Relaxed structures from a DFT study of these cases:
- B on Si's site with added H near the interface of HfO2 on Si(001)
- B on Si's site near the interface of HfO2 on Si(001)

They can include metastable forms and reference structures, such as a clean host or a free molecule. Learned potentials proposed many of the starting structures, and made any amorphous part.

A periodic cell (BH5Hf39O90Si103), relaxed in r2SCAN:
238
Lattice="10.8885 0 0 0 10.8885 0 -0.3885 -0.5417 31.6355" pbc="T T T"
O 1.317 9.322 0.159
O 1.187 4.127 0.273
Si 7.632 8.365 0.38
Si 0.157 10.461 0.4
Si 5.354 10.696 0.424
Si 2.405 3.055 0.537
Si 7.437 3.158 0.737
Si 5.823 4.954 0.721
Si 10.866 5.17 0.651
Si 2.384 8.197 0.688
Si 1.233 1.294 1.676
Si 9.319 9.458 1.692
Si 6.526 1.317 1.846
Si 9.298 4.006 1.922
Si 3.97 4.084 1.929
Si 6.689 6.776 1.894
Si 3.922 9.482 1.875
Si 1.134 6.725 1.973
Si 8.004 -0.042 3.112
Si 10.719 2.581 3.143
Si 2.544 -0.007 3.176
Si 5.274 8.103 3.227
Si 10.619 8.13 3.204
Si 5.207 2.635 3.291
Si 2.579 5.417 3.276
Si 8.043 5.449 3.295
Si 9.346 1.281 4.541
Si 1.182 3.99 4.534
Si 1.149 9.501 4.523
Si 6.656 9.492 4.531
Si 3.862 1.289 4.637
Si 6.621 4.042 4.579
Si 3.905 6.781 4.625
Si 9.373 6.781 4.659
Si 5.279 -0.072 5.928
Si 10.688 -0.06 5.927
Si 7.996 2.664 5.911
Si 10.748 5.373 5.934
Si 2.51 8.143 5.923
Si 2.509 2.668 5.964
Si 5.26 5.394 5.96
Si 7.975 8.144 5.952
Si 1.141 1.306 7.305
Si 6.628 1.306 7.293
Si 3.891 4.029 7.317
Si 9.359 4.025 7.277
Si 1.195 6.748 7.31
Si 6.622 6.774 7.303
Si 3.9 9.464 7.287
Si 9.34 9.482 7.321
Si 2.535 -0.054 8.621
Si 8.002 5.401 8.622
Si 7.976 -0.048 8.682
Si 5.263 2.661 8.664
Si 10.687 2.674 8.674
Si 2.548 5.393 8.692
Si 5.242 8.1 8.673
Si 10.7 8.104 8.664
Si 3.87 1.289 10.007
Si 9.321 1.332 10.046
Si 1.174 4.021 10.045
Si 6.646 4.057 9.986
Si 9.345 6.732 10.027
Si 1.198 9.473 9.994
Si 6.588 9.477 10.036
Si 3.926 6.724 10.07
Si 10.736 -0.033 11.338
Si 5.217 -0.041 11.398
Si 2.537 2.644 11.399
Si 7.948 2.712 11.393
Si 5.276 5.314 11.422
Si 10.714 5.388 11.409
Si 2.553 8.12 11.37
Si 7.934 8.065 11.363
Si 9.326 9.487 12.592
Si 6.438 1.487 12.727
Si 1.252 6.73 12.734
Si 1.177 1.295 12.785
Si 3.999 3.854 12.804
Si 9.353 4.03 12.787
Si 6.598 6.707 12.799
Si 3.868 9.466 12.783
Si 7.925 0.055 13.789
B 5.087 2.491 13.933
Si 10.706 8.152 13.957
Si 2.676 5.332 14.083
Si 5.213 8.072 14.141
Si 2.56 -0.021 14.184
Si -0.131 2.709 14.164
Si 8.033 5.403 14.183
H 5.717 3.494 14.637
Si 6.679 9.578 15.157
Si 9.232 1.287 15.272
Si 4.061 1.403 15.396
Si 9.487 6.781 15.423
Si 1.143 9.425 15.434
Si 1.306 4.072 15.521
Si 3.912 6.7 15.619
Si 6.73 4.137 15.728
Si 8.112 8.341 16.444
Si 10.333 10.594 16.549
Si 5.529 0.018 16.697
Si 0.347 5.856 16.715
Si 1.988 7.606 16.652
Si 7.71 2.257 16.78
Si 2.946 2.938 16.836
Si 5.117 5.235 17.132
O 9.187 9.482 17.201
O 6.626 1.119 17.314
O 6.98 7.649 17.346
O 4.043 4.008 17.552
O 4.954 9.946 17.921
O 10.587 0.439 18.005
H 8.412 2.831 17.956
H 2.189 8.02 18.059
O 2.381 2.25 18.211
O -0.012 5.422 18.23
O 5.709 5.776 18.557
Hf 5.978 8.021 19.053
Hf 9.243 10.24 19.299
Hf 1.011 1.412 19.433
O 7.728 8.996 19.407
O 1.675 10.304 19.524
O 3.911 7.909 19.575
Hf 3.68 10.024 19.676
O 10.59 2.852 19.769
O 8.582 6.159 19.844
O 8.097 0.909 19.869
O 4.347 1.078 19.944
O 5.995 3.032 20.024
Hf 10.124 4.869 19.972
Hf 3.967 3.18 20.211
O 10.126 8.751 20.296
O 2.5 4.568 20.469
Hf 6.843 4.966 20.455
O 5.498 9.733 20.594
O 8.518 3.784 20.656
O 10.499 0.39 20.768
Hf 6.264 0.893 20.769
O 6.528 7.143 20.752
O 2.1 1.987 21.045
O 4.829 5.071 21.065
Hf 3.344 6.63 21.133
Hf 8.4 7.864 21.17
Hf 9.223 2.015 21.374
O 0.367 5.292 21.539
Hf 0.87 9.594 21.466
O 1.532 7.659 21.575
O 2.957 10.085 21.617
O 7.626 9.916 21.882
O 7.322 1.945 22.178
O 4.062 2.889 22.239
Hf 1.677 3.819 22.273
O 4.427 7.683 22.325
O 9.153 6.359 22.41
O -0.21 2.837 22.549
O 6.917 4.951 22.498
O 5.255 0.47 22.637
Hf 3.211 0.873 22.733
O 10.191 8.749 22.841
Hf 5.71 9.122 22.751
O 3.043 5.446 22.929
Hf 0.175 6.779 22.998
Hf 5.029 4.542 23.226
O 7.432 7.978 23.242
O 1.086 -0.233 23.253
O 9.238 0.782 23.391
O 2.052 2.27 23.669
Hf 8.632 9.771 23.716
Hf 7.854 6.023 24.018
Hf 0.223 1.493 24.083
Hf 6.797 1.5 24.092
O 0.874 5.053 24.058
O 1.649 7.742 24.342
O 6.002 3.259 24.401
O 6.687 10.368 24.431
O 3.317 -0.243 24.483
O 5.744 6.007 24.511
O 4.985 8.601 24.749
O 9.947 6.669 24.836
Hf 2.628 6.003 24.95
O 3.68 4.253 25.09
O 8.56 4.432 25.214
Hf 1.672 9.589 25.264
O 0.267 2.873 25.538
O 5.14 1.348 25.591
O 8.877 9.628 25.703
O 0.74 0.413 25.79
O 8.009 1.524 25.762
Hf 10.531 4.815 25.768
O 7.667 7.058 25.841
Hf 4.798 10.285 25.892
Hf 5.69 7.267 26.098
Hf 4.395 3.004 26.409
O 1.426 5.672 26.549
O 3.675 6.844 26.487
Hf 9.427 7.782 26.572
O 0.363 8.722 26.728
Hf 7.813 3.296 26.848
O 3.067 9.502 26.781
O 5.954 4.194 26.898
O 6.241 9.206 27.05
Hf 8.025 -0.13 27.312
O 2.523 2.703 27.343
Hf 0.494 1.836 27.359
O 9.791 3.392 27.356
O 9.907 6.002 27.511
O 4.512 0.329 27.94
O 9.834 0.506 27.864
O 7.11 1.703 28.018
Hf 2.357 6.679 28.124
O 6.134 6.736 28.111
O 8.913 8.908 28.215
O 1.449 0.23 28.549
O 7.842 4.328 28.743
O 3.694 5.292 28.676
Hf -0.055 9.73 28.692
O 4.748 2.954 28.767
Hf 3.137 9.941 28.808
Hf 5.874 4.893 28.885
Hf 10.108 4.634 29.021
O 1.653 8.473 29
O 0.547 2.984 29.091
O 6.948 -0.443 29.193
Hf 2.523 3.626 29.159
O 1.219 5.376 29.184
O 4.381 8.434 29.228
Hf 6.367 8.48 29.18
Hf 5.652 1.169 29.281
O 7.484 7.344 30.487
O 10.218 10.239 30.518
O 4.43 -0.044 30.641
O 2.784 2.425 30.74
O 5.364 4.851 30.8
H 7.254 2.274 30.891
O 9.779 5.112 30.916
H 2.648 6.976 31.169
O 6.082 9.005 31.574

A periodic cell (BH5Hf39O90Si103), relaxed in r2SCAN:
238
Lattice="10.8885 0 0 0 10.8885 0 -0.3885 -0.5417 31.6355" pbc="T T T"
O 1.334 9.34 0.155
O 1.198 4.144 0.273
Si 7.641 8.381 0.377
Si 0.165 10.471 0.393
Si 5.368 10.715 0.426
Si 2.412 3.068 0.537
Si 10.872 5.184 0.645
Si 7.45 3.17 0.733
Si 5.835 4.966 0.716
Si 2.398 8.212 0.684
Si 1.24 1.307 1.672
Si 9.331 9.471 1.692
Si 6.541 1.334 1.85
Si 9.309 4.018 1.919
Si 3.982 4.098 1.927
Si 6.7 6.789 1.889
Si 3.934 9.497 1.872
Si 1.144 6.74 1.967
Si 8.019 -0.026 3.113
Si 10.731 2.595 3.142
Si 2.556 0.009 3.172
Si 5.286 8.119 3.224
Si 10.633 8.145 3.203
Si 5.222 2.653 3.293
Si 2.592 5.435 3.272
Si 8.056 5.463 3.289
Si 9.361 1.297 4.543
Si 1.196 4.006 4.531
Si 1.164 9.517 4.523
Si 6.668 9.508 4.529
Si 3.876 1.304 4.633
Si 6.637 4.061 4.581
Si 3.917 6.799 4.624
Si 9.386 6.792 4.654
Si 5.292 -0.055 5.928
Si 10.705 -0.042 5.928
Si 8.013 2.681 5.915
Si 10.763 5.388 5.931
Si 2.525 8.163 5.927
Si 7.987 8.154 5.944
Si 2.526 2.685 5.96
Si 5.277 5.416 5.959
Si 1.163 1.323 7.305
Si 6.641 1.323 7.294
Si 3.912 4.044 7.313
Si 9.378 4.043 7.281
Si 1.207 6.764 7.31
Si 6.632 6.799 7.309
Si 3.914 9.488 7.295
Si 9.354 9.489 7.307
Si 2.556 -0.027 8.635
Si 8.013 5.419 8.618
Si 7.984 -0.054 8.665
Si 5.277 2.679 8.67
Si 10.714 2.693 8.676
Si 2.576 5.416 8.683
Si 5.256 8.13 8.687
Si 10.713 8.124 8.662
Si 3.89 1.316 10.03
Si 9.349 1.31 10.011
Si 1.231 4.026 10.042
Si 6.659 4.084 9.988
Si 9.341 6.761 10.021
Si 1.216 9.489 9.993
Si 3.943 6.743 10.076
Si 6.596 9.511 10.059
Si -0.129 -0.022 11.343
Si 7.936 2.654 11.337
Si 5.247 0.016 11.44
Si 2.597 2.689 11.448
Si 5.28 5.33 11.438
Si -0.112 5.448 11.36
Si 2.569 8.148 11.375
Si 7.943 8.095 11.381
Si 9.569 3.843 12.555
Si 9.33 9.521 12.603
Si 1.267 6.764 12.749
Si 1.22 1.3 12.786
Si 6.434 1.563 12.806
Si 6.556 6.77 12.805
Si 3.87 9.508 12.794
Si 4.068 3.885 12.885
H 8.451 4.594 13.399
Si 7.933 0.097 13.799
Si 10.685 8.16 13.96
B 5.249 2.698 14.103
Si 2.689 5.371 14.089
Si 2.586 0.012 14.217
Si -0.092 2.683 14.19
Si 5.176 8.111 14.166
Si 7.717 5.527 14.456
Si 6.667 9.614 15.149
Si 9.209 1.333 15.305
Si 4.108 1.471 15.401
Si 9.46 6.781 15.438
Si 1.124 9.449 15.435
Si 6.343 3.85 15.486
Si 1.314 4.1 15.512
Si 3.892 6.718 15.661
Si 8.092 8.372 16.433
Si 10.312 -0.27 16.553
Si 5.528 0.04 16.713
Si 0.329 5.857 16.722
Si 1.952 7.628 16.664
Si 7.623 2.324 16.756
Si 2.917 2.932 16.848
Si 5.087 5.15 17.106
O 9.168 9.497 17.192
O 6.655 1.097 17.346
O 6.957 7.659 17.312
O 3.951 4.011 17.646
H 8.296 2.967 17.916
O 4.939 9.943 17.912
O 10.561 0.436 18.02
H 2.114 8.034 18.078
O 2.31 2.205 18.178
O -0.015 5.41 18.232
O 5.75 5.717 18.496
Hf 5.957 8.01 19.02
Hf 9.212 10.239 19.302
Hf 0.982 1.396 19.441
O 7.7 8.989 19.387
O 1.652 10.289 19.529
O 3.897 7.896 19.551
Hf 3.663 10.019 19.669
O 10.567 2.844 19.774
O 8.572 6.153 19.831
O 8.078 0.912 19.871
O 4.316 1.078 19.923
O 5.971 3.015 20.018
Hf 10.107 4.859 19.971
Hf 3.938 3.185 20.187
O 10.097 8.746 20.296
Hf 6.822 4.957 20.415
O 2.47 4.566 20.466
O 5.478 9.734 20.584
O 8.496 3.781 20.651
O 6.504 7.126 20.713
O 10.475 0.379 20.776
Hf 6.238 0.908 20.752
O 2.083 1.986 21.041
O 4.807 5.067 21.027
Hf 3.328 6.626 21.117
Hf 8.371 7.849 21.152
Hf 9.203 2.014 21.372
O 0.345 5.285 21.54
Hf 0.852 9.586 21.463
O 1.515 7.652 21.564
O 2.943 10.082 21.613
O 7.613 9.905 21.867
O 7.302 1.947 22.17
O 4.042 2.893 22.225
Hf 1.661 3.816 22.271
O 4.416 7.679 22.305
O 9.136 6.36 22.402
O -0.227 2.833 22.548
O 6.892 4.961 22.473
O 5.239 0.475 22.622
Hf 3.196 0.876 22.721
Hf 5.689 9.127 22.734
O 10.182 8.747 22.845
O 3.034 5.446 22.917
Hf 0.159 6.776 22.991
Hf 5.016 4.538 23.204
O 7.406 7.971 23.223
O 1.071 -0.238 23.251
O 9.216 0.779 23.388
O 2.036 2.265 23.665
Hf 8.615 9.764 23.7
Hf 7.832 6.018 24.002
Hf 0.207 1.488 24.077
Hf 6.785 1.5 24.082
O 0.865 5.051 24.052
O 1.639 7.739 24.333
O 5.991 3.261 24.384
O 6.667 10.366 24.417
O 3.306 -0.243 24.473
O 5.724 6.002 24.502
O 4.967 8.597 24.738
O 9.934 6.665 24.827
Hf 2.619 6 24.937
O 3.663 4.247 25.079
O 8.545 4.43 25.202
Hf 1.661 9.589 25.249
O 0.251 2.87 25.531
O 5.128 1.35 25.579
O 8.861 9.627 25.691
O 0.731 0.411 25.786
O 7.995 1.524 25.754
Hf 10.516 4.813 25.757
O 7.651 7.056 25.826
Hf 4.79 10.285 25.877
Hf 5.675 7.266 26.086
Hf 4.38 3.004 26.4
O 1.412 5.667 26.537
O 3.662 6.839 26.481
Hf 9.411 7.782 26.558
O 0.35 8.72 26.719
Hf 7.799 3.298 26.838
O 3.06 9.498 26.771
O 5.939 4.195 26.888
O 6.232 9.208 27.037
Hf 8.014 -0.125 27.3
O 2.51 2.703 27.338
O 9.777 3.391 27.349
Hf 0.483 1.835 27.352
O 9.894 6.002 27.501
O 4.5 0.334 27.929
O 9.825 0.503 27.856
O 7.102 1.71 28.01
Hf 2.334 6.672 28.108
O 6.121 6.74 28.103
O 8.899 8.906 28.205
O 1.439 0.228 28.543
O 7.828 4.334 28.734
O 3.677 5.296 28.675
Hf -0.065 9.728 28.68
O 4.736 2.959 28.76
Hf 3.129 9.937 28.789
Hf 5.858 4.896 28.875
Hf 10.091 4.634 29.013
O 1.648 8.468 28.987
O 0.532 2.982 29.087
O 6.943 -0.436 29.179
Hf 2.508 3.627 29.153
O 1.202 5.374 29.175
O 4.393 8.461 29.243
Hf 6.374 8.486 29.168
Hf 5.641 1.173 29.27
O 7.491 7.36 30.485
O 10.217 10.235 30.512
O 4.445 -0.017 30.65
O 2.783 2.433 30.737
O 5.368 4.86 30.795
H 7.268 2.281 30.89
O 9.777 5.116 30.912
H 2.66 6.989 31.165
O 6.098 9.025 31.581

A periodic cell (BH5Hf39O90Si103, charge -1, net moment 1 μB), relaxed in r2SCAN:
238
Lattice="10.8885 0 0 0 10.8885 0 -0.3885 -0.5417 31.6355" pbc="T T T"
O 1.327 9.355 0.156
O 1.181 4.154 0.271
Si 7.632 8.392 0.389
Si 0.155 10.485 0.396
Si 5.356 10.72 0.432
Si 2.396 3.082 0.547
Si 10.858 5.197 0.648
Si 7.434 3.186 0.742
Si 5.822 4.984 0.72
Si 2.386 8.226 0.696
Si 1.224 1.322 1.68
Si 9.319 9.489 1.698
Si 6.523 1.347 1.855
Si 9.293 4.037 1.929
Si 3.963 4.123 1.926
Si 6.685 6.805 1.899
Si 3.921 9.513 1.885
Si 1.127 6.756 1.973
Si 8.005 -0.009 3.12
Si 2.54 0.027 3.182
Si 10.715 2.613 3.152
Si 5.273 8.135 3.237
Si 10.617 8.163 3.21
Si 5.2 2.677 3.288
Si 2.575 5.454 3.28
Si 8.039 5.482 3.302
Si 1.18 4.026 4.542
Si 1.146 9.535 4.532
Si 6.657 9.526 4.54
Si 3.858 1.333 4.636
Si 9.345 1.314 4.555
Si 6.612 4.078 4.584
Si 3.901 6.817 4.635
Si 9.369 6.816 4.665
Si 5.28 -0.021 5.925
Si 10.689 -0.026 5.944
Si 7.985 2.699 5.915
Si 10.744 5.409 5.941
Si 2.509 8.183 5.934
Si 2.506 2.705 5.975
Si 5.258 5.434 5.973
Si 7.976 8.179 5.965
Si 1.139 1.346 7.322
Si 6.631 1.339 7.309
Si 3.89 4.065 7.329
Si 9.342 4.065 7.275
Si 1.193 6.784 7.319
Si 6.618 6.817 7.321
Si 3.898 9.53 7.281
Si 9.34 9.515 7.338
Si 2.542 -0.007 8.644
Si 7.999 5.436 8.637
Si 7.979 -0.016 8.705
Si 5.265 2.695 8.679
Si 10.662 2.712 8.67
Si 2.545 5.431 8.7
Si 10.703 8.137 8.681
Si 5.244 8.183 8.663
Si 3.893 1.321 10.04
Si 1.149 4.056 10.033
Si 6.661 4.073 10.004
Si 3.925 6.806 10.035
Si 9.343 6.763 10.045
Si 1.206 9.51 10.008
Si 9.322 1.364 10.071
Si 6.587 9.528 10.073
Si 5.318 5.448 11.348
Si -0.134 0.001 11.359
Si 2.494 2.672 11.368
Si 7.948 2.726 11.435
Si 10.709 5.414 11.427
Si 7.937 8.096 11.383
Si 2.557 8.159 11.387
Si 5.244 0.023 11.464
Si 3.757 4.224 12.552
Si 9.342 9.51 12.607
Si 1.223 6.787 12.742
Si 1.209 1.315 12.821
Si 6.483 1.515 12.843
Si 9.352 4.054 12.808
Si 6.633 6.714 12.834
Si 3.886 9.491 12.805
H 4.631 3.203 13.626
Si 7.973 0.063 13.814
Si 10.674 8.165 13.966
Si 2.613 5.448 14.116
Si 2.607 0.005 14.227
Si -0.124 2.718 14.177
Si 7.956 5.304 14.241
Si 5.225 8.076 14.153
B 5.459 2.481 14.33
Si 6.709 9.575 15.157
Si 9.253 1.298 15.315
Si 9.471 6.724 15.402
Si 1.155 9.424 15.427
Si 4.149 1.365 15.5
Si 6.509 3.828 15.526
Si 1.338 4.059 15.524
Si 3.95 6.695 15.656
Si 8.143 8.315 16.418
Si 10.351 10.578 16.547
Si 1.999 7.603 16.646
Si 0.359 5.846 16.698
Si 5.59 -0.034 16.761
Si 7.692 2.255 16.804
Si 2.971 2.912 16.864
Si 5.176 5.116 17.082
O 9.207 9.456 17.2
O 7.01 7.628 17.326
O 6.705 1.032 17.398
O 4.033 3.983 17.638
O 10.597 0.406 18.02
H 8.392 2.836 17.979
O 5.023 9.855 17.97
H 2.16 8.028 18.056
O 2.367 2.249 18.243
O 0.003 5.412 18.22
O 5.792 5.699 18.5
Hf 5.985 7.979 18.997
Hf 9.234 10.213 19.29
Hf 1.004 1.373 19.433
O 7.713 8.976 19.404
O 1.682 10.27 19.54
O 3.92 7.865 19.567
Hf 3.69 9.98 19.687
O 10.595 2.825 19.778
O 8.597 6.142 19.844
O 8.103 0.883 19.887
O 4.334 1.046 19.923
Hf 10.132 4.846 19.948
O 5.98 2.991 20.025
Hf 3.943 3.157 20.152
O 10.113 8.731 20.302
Hf 6.836 4.943 20.404
O 2.482 4.542 20.464
O 8.513 3.764 20.63
O 5.487 9.717 20.629
O 6.521 7.108 20.718
O 10.498 0.363 20.776
Hf 6.257 0.89 20.757
O 2.094 1.956 21.05
O 4.819 5.048 21.019
Hf 3.346 6.604 21.117
Hf 8.38 7.83 21.152
Hf 9.222 2.002 21.361
O 0.354 5.267 21.535
Hf 0.867 9.572 21.466
O 1.528 7.635 21.569
O 2.96 10.06 21.63
O 7.62 9.896 21.888
O 7.324 1.937 22.169
O 4.047 2.88 22.212
Hf 1.677 3.794 22.261
O 4.431 7.651 22.317
O 9.146 6.345 22.415
O 6.904 4.946 22.469
O 5.257 0.479 22.637
O -0.213 2.815 22.551
Hf 3.214 0.87 22.716
Hf 5.699 9.109 22.738
O 3.045 5.421 22.919
O 10.193 8.731 22.852
Hf 0.17 6.758 22.988
Hf 5.028 4.516 23.192
O 7.413 7.953 23.231
O 1.078 -0.259 23.261
O 9.227 0.762 23.399
O 2.051 2.249 23.669
Hf 8.626 9.747 23.702
Hf 7.837 6.001 24
Hf 0.22 1.472 24.077
Hf 6.797 1.483 24.075
O 0.873 5.036 24.052
O 1.652 7.721 24.338
O 6.007 3.244 24.375
O 6.671 10.351 24.432
O 3.317 -0.255 24.477
O 5.728 5.981 24.504
O 4.97 8.58 24.747
O 9.946 6.651 24.834
Hf 2.629 5.979 24.934
O 3.671 4.224 25.084
O 8.552 4.415 25.204
Hf 1.672 9.576 25.246
O 0.258 2.854 25.533
O 5.136 1.341 25.584
O 8.865 9.611 25.697
O 0.743 0.398 25.791
O 8 1.508 25.761
Hf 10.523 4.8 25.757
O 7.658 7.038 25.831
Hf 4.8 10.273 25.876
Hf 5.681 7.248 26.085
Hf 4.38 2.985 26.408
O 1.42 5.65 26.537
O 3.668 6.821 26.483
Hf 9.419 7.769 26.558
O 0.358 8.706 26.719
Hf 7.802 3.282 26.835
O 3.068 9.485 26.773
O 5.941 4.177 26.89
O 6.239 9.194 27.044
Hf 8.016 -0.14 27.3
O 2.512 2.687 27.346
O 9.779 3.377 27.349
Hf 0.484 1.822 27.353
O 9.901 5.988 27.504
O 4.506 0.325 27.931
O 9.828 0.489 27.856
O 7.107 1.697 28.016
Hf 2.337 6.66 28.106
O 6.124 6.727 28.108
O 8.908 8.891 28.209
O 1.442 0.216 28.548
O 7.832 4.323 28.734
O 3.679 5.283 28.675
Hf -0.063 9.715 28.685
O 4.739 2.947 28.773
Hf 3.132 9.927 28.789
Hf 5.861 4.883 28.877
Hf 10.091 4.622 29.014
O 1.65 8.456 28.988
O 0.531 2.971 29.088
O 6.947 -0.449 29.184
Hf 2.506 3.618 29.159
O 1.204 5.364 29.177
O 4.392 8.448 29.244
Hf 6.373 8.476 29.173
Hf 5.645 1.161 29.275
O 7.489 7.366 30.498
O 10.212 10.24 30.51
O 4.436 -0.022 30.646
O 2.771 2.436 30.748
O 5.371 4.873 30.795
H 7.253 2.299 30.897
O 9.77 5.122 30.907
H 2.652 7.002 31.179
O 6.085 9.03 31.586

A periodic cell (BH5Hf39O90Si103, charge -1, net moment 1 μB), relaxed in r2SCAN:
238
Lattice="10.8885 0 0 0 10.8885 0 -0.3885 -0.5417 31.6355" pbc="T T T"
O 1.346 9.358 0.154
O 1.205 4.159 0.273
Si 7.646 8.391 0.387
Si 0.17 10.482 0.398
Si 5.37 10.721 0.436
Si 2.415 3.08 0.549
Si 7.455 3.183 0.741
Si 5.843 4.98 0.718
Si 10.876 5.194 0.652
Si 2.403 8.227 0.696
Si 1.241 1.32 1.681
Si 9.336 9.485 1.699
Si 6.542 1.347 1.857
Si 9.313 4.032 1.932
Si 3.99 4.12 1.926
Si 6.703 6.802 1.897
Si 3.937 9.511 1.888
Si 1.145 6.756 1.974
Si 8.026 -0.01 3.12
Si 2.557 0.026 3.185
Si 10.735 2.609 3.154
Si 5.293 8.132 3.237
Si 10.636 8.162 3.213
Si 5.226 2.677 3.296
Si 2.601 5.454 3.274
Si 8.059 5.48 3.303
Si 1.209 4.024 4.532
Si 1.165 9.534 4.538
Si 6.677 9.525 4.537
Si 3.877 1.333 4.636
Si 9.366 1.311 4.558
Si 6.641 4.077 4.595
Si 3.923 6.815 4.636
Si 9.389 6.813 4.666
Si 5.302 -0.017 5.915
Si 10.706 -0.028 5.947
Si 8.024 2.7 5.927
Si 10.783 5.409 5.922
Si 2.533 8.182 5.935
Si 2.523 2.701 5.975
Si 5.28 5.433 5.973
Si 7.991 8.175 5.962
Si 1.158 1.34 7.327
Si 6.646 1.342 7.303
Si 3.908 4.063 7.327
Si 9.418 4.057 7.274
Si 1.214 6.779 7.316
Si 6.64 6.811 7.324
Si 3.921 9.538 7.275
Si 9.353 9.512 7.338
Si 2.558 -0.01 8.639
Si 8.057 5.437 8.6
Si 7.987 -0.013 8.697
Si 5.273 2.687 8.676
Si 10.716 2.705 8.705
Si 2.553 5.417 8.701
Si 10.721 8.13 8.675
Si 5.264 8.181 8.656
Si 6.727 4.066 9.934
Si 3.896 1.318 10.045
Si 3.911 6.829 10.007
Si 9.369 6.758 10.042
Si 1.212 9.507 10.004
Si 9.326 1.363 10.069
Si 1.208 4.044 10.092
Si 6.598 9.528 10.067
Si 5.561 5.661 11.129
Si 10.747 -0.009 11.344
Si 5.242 0.01 11.448
Si 7.936 2.719 11.427
Si 10.717 5.399 11.427
Si 2.548 8.15 11.388
Si 7.96 8.107 11.369
Si 2.548 2.639 11.457
H 4.736 4.567 12.065
Si 9.343 9.519 12.604
Si 1.254 6.735 12.741
Si 1.176 1.29 12.816
Si 6.413 1.551 12.818
Si 9.34 4.048 12.805
Si 6.674 6.765 12.843
Si 3.875 9.488 12.801
Si 3.902 3.678 13.094
Si 7.933 0.087 13.8
Si 10.683 8.131 13.964
Si 2.653 5.36 14.134
Si 2.572 -0.013 14.223
B 5.242 2.614 14.185
Si -0.145 2.711 14.177
Si 7.93 5.299 14.233
Si 5.204 8.069 14.152
Si 6.682 9.582 15.146
Si 9.219 1.308 15.314
Si 9.443 6.72 15.403
Si 1.129 9.413 15.433
Si 4.094 1.397 15.458
Si 6.405 3.836 15.454
Si 1.292 4.061 15.55
Si 3.921 6.693 15.661
Si 8.114 8.322 16.413
Si 10.32 10.584 16.547
Si 5.543 -0.017 16.733
Si 0.324 5.853 16.72
Si 1.971 7.602 16.661
Si 7.62 2.284 16.752
Si 2.934 2.916 16.874
Si 5.144 5.122 17.08
O 9.179 9.461 17.198
O 6.978 7.641 17.32
O 6.653 1.057 17.366
O 4.002 3.988 17.64
H 8.284 2.926 17.919
O 4.976 9.881 17.949
O 10.575 0.408 18.019
H 2.14 8.027 18.07
O -0.026 5.427 18.244
O 2.358 2.24 18.258
O 5.78 5.692 18.492
Hf 5.963 7.986 19
Hf 9.213 10.215 19.292
Hf 0.981 1.374 19.439
O 7.694 8.975 19.401
O 1.659 10.271 19.54
O 3.901 7.868 19.563
Hf 3.667 9.985 19.681
O 10.571 2.827 19.776
O 8.573 6.141 19.846
O 8.081 0.887 19.877
O 4.311 1.048 19.932
O 5.958 2.99 20.025
Hf 10.109 4.846 19.966
Hf 3.921 3.158 20.15
O 10.093 8.731 20.302
Hf 6.814 4.942 20.399
O 2.461 4.543 20.466
O 8.49 3.762 20.636
O 5.471 9.718 20.614
O 6.499 7.109 20.712
O 10.475 0.362 20.777
Hf 6.237 0.893 20.754
O 4.8 5.05 21.015
O 2.071 1.955 21.053
Hf 3.329 6.606 21.117
Hf 8.361 7.829 21.152
Hf 9.203 2 21.363
O 0.341 5.267 21.544
Hf 0.849 9.571 21.467
O 1.511 7.636 21.568
O 2.942 10.06 21.627
O 7.604 9.895 21.883
O 7.306 1.934 22.168
O 4.024 2.884 22.212
Hf 1.663 3.794 22.267
O 4.414 7.655 22.314
O 9.133 6.345 22.413
O 6.886 4.95 22.466
O 5.239 0.476 22.633
O -0.23 2.814 22.55
Hf 3.196 0.869 22.715
Hf 5.683 9.112 22.736
O 3.031 5.425 22.919
O 10.18 8.732 22.854
Hf 0.156 6.759 22.992
Hf 5.012 4.519 23.191
O 7.397 7.953 23.227
O 1.064 -0.258 23.26
O 9.21 0.762 23.397
O 2.035 2.247 23.672
Hf 8.611 9.746 23.701
Hf 7.823 6 24
Hf 0.203 1.472 24.079
Hf 6.785 1.484 24.077
O 0.863 5.036 24.056
O 1.641 7.723 24.338
O 5.989 3.243 24.369
O 6.659 10.351 24.428
O 3.305 -0.253 24.476
O 5.716 5.982 24.504
O 4.959 8.581 24.745
O 9.934 6.651 24.834
Hf 2.619 5.982 24.936
O 3.659 4.227 25.084
O 8.542 4.415 25.203
Hf 1.661 9.577 25.247
O 0.245 2.855 25.533
O 5.129 1.341 25.587
O 8.854 9.613 25.695
O 0.732 0.399 25.791
O 7.99 1.511 25.759
Hf 10.513 4.801 25.76
O 7.647 7.04 25.827
Hf 4.79 10.274 25.877
Hf 5.672 7.25 26.086
Hf 4.373 2.988 26.407
O 1.41 5.652 26.539
O 3.659 6.822 26.484
Hf 9.409 7.77 26.559
O 0.347 8.707 26.718
Hf 7.796 3.284 26.839
O 3.059 9.486 26.774
O 5.936 4.179 26.886
O 6.229 9.197 27.041
Hf 8.008 -0.137 27.301
O 2.504 2.69 27.346
Hf 0.478 1.823 27.354
O 9.773 3.379 27.351
O 9.892 5.991 27.505
O 4.498 0.325 27.934
O 9.821 0.491 27.857
O 7.102 1.7 28.017
Hf 2.329 6.66 28.108
O 6.117 6.731 28.108
O 8.898 8.894 28.208
O 1.436 0.217 28.546
O 7.826 4.326 28.734
O 3.672 5.285 28.68
Hf -0.069 9.717 28.685
O 4.733 2.949 28.765
Hf 3.126 9.926 28.791
Hf 5.854 4.886 28.875
Hf 10.084 4.623 29.018
O 1.644 8.456 28.985
O 0.525 2.971 29.091
O 6.941 -0.446 29.181
Hf 2.499 3.617 29.161
O 1.196 5.364 29.176
O 4.389 8.453 29.249
Hf 6.371 8.478 29.176
Hf 5.638 1.163 29.277
O 7.496 7.368 30.493
O 10.218 10.234 30.512
O 4.445 -0.018 30.654
O 2.779 2.431 30.744
O 5.38 4.869 30.793
H 7.271 2.292 30.896
O 9.778 5.116 30.913
H 2.667 7.004 31.178
O 6.098 9.03 31.584
